First-principles data

DFT-r2SCAN run on tetragonal Th2ScGa2 in P4/mbm, No. 127 finished: cell volume per atom = 25.4 Å3/atom